Computed values

crystal, symmetry, system, method, remark, result, experiment
LiPdGa2, Pm-3m, -, DFT-r2SCAN, -, E_f -0.5 eV per atom, -
ordered Ta₀.₅Nb₀.₅P, Fmm2, -, PET-OMat-S (machine-learned potential), -, bulk modulus K 195 GPa, -
rock-salt GeS, Fm3̄m, -, GW (G0W0 from PBEsol), doubtful: the gap is so narrow that the bands may be crossed or inverted, calculated electronic band gap 0.1 eV, "GeS (orthorhombic, Pnma): band gap = 1.8 eV"
NaAuC₂N₂, R3̄, +1% biaxial strain in the (0001) plane, WC, -, calculated electronic band gap 1.5 eV, -
Ba₈Sb₂AsP, Amm2, -, AM05, -, D(E) averaged from about 0.4 eV below to about 0.4 eV above EF 0.548 states/eV per atom, -
NbP, P6̄m2, +0.75% biaxial strain in the (0001) plane, PET-MAD-S 1.6 (machine-learned potential), -, "total energy per atom referenced to zero strain 1.556 meV per atom; average in-plane normal stress (+ tensile, − compressive) 2.053 GPa", -
AuAgSn₃, C2, -, r²SCAN+SOC, -, D(E) averaged from about 0.2 eV below to about 0.2 eV above EF 0.353 states/eV per atom, -
W₂IrNi, Pmmm, -, DFT-PBE, without LO-TO splitting, top zone-centre optical mode 232 cm^-1, -
Sn₂GeSiN₄, Cm, -, PET-OMat-S (machine-learned potential), -, V/N 14 A^3/atom, -
CrNbCN, R3m, on the lattice of TiNbCN, DFT-PBE, -, magnetic moment per atom 0.5 μB/atom, -
PtIr₃GeSi₃, Pm, -, r²SCAN+rVV10, -, V/N 15 A^3/atom, -
LiNbSO, Pmm2, -, DFT-PBE, -, D(E) averaged from about 0.4 eV below to about 0.4 eV above EF 0.353 states/eV per atom, -